Simulation summary

Calculations on CdHgAsI (R3m) with PET-OMAD-S (machine-learned potential) yield a volume of 32.8 Å³/atom. With GGA-PBEsol, we obtain for TiGeSi (Fdd2) a volume of 14.7 Å³/atom. With SevenNet-0+D3(BJ) (machine-learned potential), we obtain for Ga$_2$Al$_2$SbAs$_3$ (Cm) a volume of 24.1 Å³/atom. Calculations on ordered Al0.125In0.125Ga0.75P0.5As0.5 (P1, triclinic) with GGA-PBEsol yield a volume of 22.0 Å³/atom. Calculations on Ti$_2$TaVGe$_4$Si$_4$ (C222) with r²SCAN yield a volume of 14.6 Å³/atom. With PET-MAD-S 1.6+D3(BJ) (machine-learned potential), we obtain for Sr$_4$MgZnN$_4$ (Cmmm) a volume of 19.3 Å³/atom. With GGA-PBE, we obtain for MoGeSi (I4mm) a volume of 14.5 Å³/atom. Calculations on CsRbO$_2$ (Imm2) with RPBE yield a volume of 27.5 Å³/atom.